Simulation summary

Hf-site Zr in Hf-V-Co compound HfVCo₄ in No. 216 (1 in 4) was studied in MACE-MPA-0 (machine-learned potential), where its energy of substitution equals 0.2 eV.
N-site P in La₃NTe₃ in No. 12 (1 in 4) was studied in LDA, where its energy of substitution equals 2.8 eV.
Ge-site Sb in nickel tin germanide Ni₅SnGe in No. 123 (1 in 4) was studied in r2SCAN+SOC, where its energy of substitution equals 0.7 eV.
Ga-site Ir in Ti₂GaC MAX phase in No. 194 (1 in 8) was studied in HSE06 (remark: doubtful: it includes the strain energy of another functional's geometry), where its energy of substitution equals 1.1 eV.